Simulation summary

Crystal  Case  Theory  Near-Fermi-level density of states (DOS, window half-width ≈ 0.2 eV) [states/eV per atom]
MoReS4  two-dimensional structure  PBEsol  0.511